First-principles data

According to PET-OMat-S (machine-learned potential), ordered K0.5Na0.5 (Pm-3m) has a mixing enthalpy (reference states: Na and K, both in space group Im-3m) of 11.80 meV atom⁻¹.